1. tetragonal Ca3W2As6 in I4/mmm: MS0 density of states within about 0.4 eV of the Fermi level 0.539 states/eV per atom
2. tetragonal Ca3Cd2Al in P4/mmm: r2SCAN meta-GGA density of states within about 0.4 eV of the Fermi level 0.533 states/eV per atom, highest zone-centre vibration of the computed cell 214.2 cm⁻¹
3. Ta5V in P2/m: GGA-PBEsol density of states within about 0.4 eV of the Fermi level 1.396 states/eV per atom
4. orthorhombic Zr2TiNb6 in Fmmm: AM05 density of states within about 0.4 eV of the Fermi level 1.455 states/eV per atom
5. Fe2CoPt6Ni3 in C2/m: rev-vdW-DF2 density of states within about 0.4 eV of the Fermi level 1.133 states/eV per atom, spin polarisation near the Fermi level -49.87 %, largest spin moment on one atom 3.069 μB
6. cubic NbCo2 in Fd-3m: DFT-LDA density of states within about 0.4 eV of the Fermi level 1.526 states/eV per atom
7. tetragonal ordered Hf1.5Zr1.5Rh2Cu in I4/mmm: DFT-LDA density of states within about 0.4 eV of the Fermi level 0.829 states/eV per atom
8. orthorhombic Co4GaAl2Sn in Pmmm: LDA+SOC density of states within about 0.4 eV of the Fermi level 0.637 states/eV per atom, largest spin moment on one atom 0.490 μB, largest orbital moment on one atom, in size 0.027 μB